At the HSE level, O on N's site next to a vacancy of B in h-BN (P63/mmc) (at the measured lattice, charge -1, spin 1/2, about C2v symmetry, nucleus: B with 3 N at 1.44 to 1.46 Å, 3.8 Å from the atom with the most spin, mean of 2 alike) (remark: in a test radical the isotropic part was over 25% off the all-electron value) shows a smallest-magnitude principal value of the ¹¹B hyperfine tensor of 4.39 MHz, a boron-11 HFC principal value (second largest in magnitude) of 4.56 MHz, a ¹¹B principal hyperfine component A_zz (largest in magnitude) of 6.62 MHz and a core contribution to A_iso(¹¹B) of -0.23 MHz.